Pca2_1 ZrO2 (101) slab in vacuum (8 cation layers), polar axis ∥ c, 1 O_ads (peroxide)/37 Å² on each face by LDA on r2SCAN+rVV10 geometries (remark: not checked against measurements) => energy of the crystal that it was cut from relative to the bulk monoclinic (P21/c) phase 40.1 meV per cation
unsupported 4-cation-layer Hf0.5Zr0.5O2 (110) slab cleaved from the centrosymmetric orthorhombic Pbcn phase, cations ordered in alternating Hf and Zr planes, 3 H2O added to each face of the 39 Å² surface cell, Miller indices for a 5.0 × 5.7 × 5.2 Å cell by r2SCAN+rVV10 (remark: not checked against measurements) => energy of the crystal that it was cut from relative to the bulk monoclinic (P21/c) phase 131.8 meV per cation